DFT results

We ran ωB97X-D3(BJ) on the gas-phase protolysis Mo((CH3)3CN)2(N(CH3)2)2 + CH3CH(CH3)OH → Mo(CH3CH(CH3)O)((CH3)3CN)2(N(CH3)2) + HN(CH3)2 and found that its first reactant's reacting Mo–N bond length is 1.96 angstrom, its Mayer bond index for the Mo-N bond that reacts in the first reactant is 0.81, its Hirshfeld charge q_Mo in reactant 1 is 0.76 e, its H–O bond length (reacting bond, second reactant) is 0.96 angstrom and its Mayer bond order of the reacting H-O bond in the second reactant is 0.98.